Simulation summary

R-3m B6As(10-11) on P2/c GdTaO4(010) was studied in r2SCAN+rVV10 with HSE06 band edges (remark: 4f levels left out), where its band offset VBM(B₆As) − VBM(GdTaO₄) equals 2.61 eV and its band offset CBM(B₆As) − CBM(GdTaO₄) equals 0.40 eV.

Within r2SCAN+rVV10 with HSE06 band edges, the orthorhombic Ca₂SnO₄(010)/rhombohedral MoS₂(0001) interface is found to have a band offset VBM(Ca₂SnO₄) − VBM(MoS₂) of -0.85 eV and a band offset CBM(Ca₂SnO₄) − CBM(MoS₂) of 2.22 eV.

Within r2SCAN+rVV10, the cubic ZnS(110)/tetragonal Ga₂AsP(112) [zincblende (110)] interface, lattice match 2 (remark: not checked against measurements) is found to have a band offset VBM(ZnS) − VBM(Ga₂AsP) of -1.15 eV and a band offset CBM(ZnS) − CBM(Ga₂AsP) of 0.17 eV.

the orthorhombic SrCO₃(100)/α-CdP₂(100) interface was studied in r2SCAN+rVV10 with HSE06 band edges, where its band offset VBM(SrCO₃) − VBM(CdP₂) equals -2.82 eV and its band offset CBM(SrCO₃) − CBM(CdP₂) equals 1.46 eV.

Within r2SCAN+rVV10, the tetragonal AlGaAs₂(100) [zincblende (110)]/tetragonal ZnGeAs₂(110) interface (remark: not checked against measurements) is found to have a band offset VBM(AlGaAs₂) − VBM(ZnGeAs₂) of -0.36 eV and a band offset CBM(AlGaAs₂) − CBM(ZnGeAs₂) of 0.42 eV.

the hexagonal perovskite Ba₅Ta₄O₁₅(0001)/tetragonal TeO₂(101) interface was studied in r2SCAN+rVV10 with HSE06 band edges, where its band offset VBM(Ba₅Ta₄O₁₅) − VBM(TeO₂) equals 0.52 eV and its band offset CBM(Ba₅Ta₄O₁₅) − CBM(TeO₂) equals 0.75 eV.

the TiO₂(101) (I4₁/amd)/trigonal Pr₂O₃(0001) interface was studied in r2SCAN+rVV10 with HSE06 band edges (remark: 4f levels left out), where its band offset VBM(TiO₂) − VBM(Pr₂O₃) equals -0.62 eV and its band offset CBM(TiO₂) − CBM(Pr₂O₃) equals -2.23 eV.

Within r2SCAN+rVV10 with dielectric-dependent hybrid r2SCAN band edges, the cubic GaAs(100)/tetragonal ZnSiAs₂(100) interface, lattice match 3 (remark: not checked against measurements) is found to have a band offset VBM(GaAs) − VBM(ZnSiAs₂) of 0.08 eV and a band offset CBM(GaAs) − CBM(ZnSiAs₂) of -0.34 eV.

Within r2SCAN+rVV10 with HSE06 band edges, the cubic antiperovskite Ca₃PN(110)/orthorhombic LaYO₃(100) interface is found to have a band offset VBM(Ca₃PN) − VBM(LaYO₃) of 3.32 eV and a band offset CBM(Ca₃PN) − CBM(LaYO₃) of -1.41 eV.

the cubic CdF₂(110)/tetragonal BaMoO₄(001) interface was studied in r2SCAN+rVV10 with HSE06 band edges, where its band offset VBM(CdF₂) − VBM(BaMoO₄) equals -1.81 eV and its band offset CBM(CdF₂) − CBM(BaMoO₄) equals -2.11 eV.

Within r2SCAN+rVV10 with HSE06 band edges, the tetragonal BaTiO₃(110)/cubic SrCl₂(110) interface is found to have a band offset VBM(BaTiO₃) − VBM(SrCl₂) of 1.57 eV and a band offset CBM(BaTiO₃) − CBM(SrCl₂) of -1.79 eV.

Within r2SCAN+rVV10 with HSE06 band edges, the cubic SiGe(110)/tetragonal AlGaAs₂(100) [zincblende (110)] interface, lattice match 3 (remark: this method missed its lab check) is found to have a band offset VBM(SiGe) − VBM(AlGaAs₂) of 0.51 eV and a band offset CBM(SiGe) − CBM(AlGaAs₂) of -0.23 eV.

Within r2SCAN+rVV10 with HSE06 band edges, the cubic TiNiSn(110)/cubic GaSb(110) interface is found to have a band offset VBM(TiNiSn) − VBM(GaSb) of -0.20 eV and a band offset CBM(TiNiSn) − CBM(GaSb) of -0.22 eV.

Fm-3m BaSe(100) on I4/mmm SnF4(001) was studied in r2SCAN+rVV10 with HSE06 band edges, where its band offset VBM(BaSe) − VBM(SnF₄) equals 5.42 eV and its band offset CBM(BaSe) − CBM(SnF₄) equals 2.54 eV.

Within r2SCAN+rVV10 with HSE06 band edges, P-4m2 Si3Ge(112) [diamond structure (110)] on P-4m2 Ga2AsP(112) [zincblende (110)] (remark: not checked against measurements) is found to have a band offset VBM(Si₃Ge) − VBM(Ga₂AsP) of 0.26 eV and a band offset CBM(Si₃Ge) − CBM(Ga₂AsP) of -0.68 eV.

Within r2SCAN+rVV10 with HSE06 band edges, the orthorhombic Bi₂O₂S(110)/rhombohedral CaUO₄(01-12) interface is found to have a band offset VBM(Bi₂O₂S) − VBM(CaUO₄) of 2.29 eV.

Within r2SCAN+rVV10 with HSE06 band edges, the tetragonal ZrO₂(001)/tetragonal BaHI(001) interface is found to have a band offset VBM(ZrO₂) − VBM(BaHI) of -2.83 eV and a band offset CBM(ZrO₂) − CBM(BaHI) of -0.63 eV.

the orthorhombic Ta₃N₅(110)/monoclinic ScAl₃N₄(010) [wurtzite (11-20)] interface was studied in r2SCAN+rVV10 with HSE06 band edges, where its band offset VBM(Ta₃N₅) − VBM(ScAl₃N₄) equals 1.07 eV and its band offset CBM(Ta₃N₅) − CBM(ScAl₃N₄) equals -1.74 eV.

Within r2SCAN+rVV10 with HSE06 band edges, the orthorhombic MgGeN₂(100)/rhombohedral RbNdS₂(10-11) interface (remark: 4f levels left out) is found to have a band offset VBM(MgGeN₂) − VBM(RbNdS₂) of -0.69 eV and a band offset CBM(MgGeN₂) − CBM(RbNdS₂) of 0.40 eV.

the tetragonal CdSnP₂(110)/tetragonal AlInAs₂(100) [zincblende (110)] interface was studied in r2SCAN+rVV10 with dielectric-dependent hybrid r2SCAN band edges (remark: not checked against measurements), where its band offset VBM(CdSnP₂) − VBM(AlInAs₂) equals -0.15 eV and its band offset CBM(CdSnP₂) − CBM(AlInAs₂) equals -0.45 eV.

R-3m Sr3P2O8(01-12) on F-43m TaRuSb(110) was studied in r2SCAN+rVV10 with HSE06 band edges, where its band offset VBM(Sr₃P₂O₈) − VBM(TaRuSb) equals -4.08 eV and its band offset CBM(Sr₃P₂O₈) − CBM(TaRuSb) equals 2.21 eV.

the tetragonal MgF₂(100)/cubic Mg₃NF₃(100) interface was studied in r2SCAN+rVV10 with HSE06 band edges, where its band offset VBM(MgF₂) − VBM(Mg₃NF₃) equals -3.66 eV and its band offset CBM(MgF₂) − CBM(Mg₃NF₃) equals 0.49 eV.

Within r2SCAN+rVV10 with HSE06 band edges, P63/mmc LiO(10-10) on P4mm PbTiO3(210) is found to have a band offset VBM(LiO) − VBM(PbTiO₃) of -1.03 eV and a band offset CBM(LiO) − CBM(PbTiO₃) of 0.47 eV.

the tetragonal CdSnAs₂(101)/chalcopyrite AgAlTe₂(101) interface, lattice match 2 was studied in r2SCAN+rVV10 with dielectric-dependent hybrid r2SCAN band edges (remark: this method missed its lab check), where its band offset VBM(CdSnAs₂) − VBM(AgAlTe₂) equals 0.70 eV and its band offset CBM(CdSnAs₂) − CBM(AgAlTe₂) equals -1.40 eV.